Computed values

Task: estimate the HSE06 result for ZrAl2MgN4 [I-4].
Answer: calculated direct gap Eg^dir 4.45 eV

Q: What does HSE06 give for Ga2SnTe3 [R3m]?
A: The calculated direct gap Eg^dir is 1.02 eV.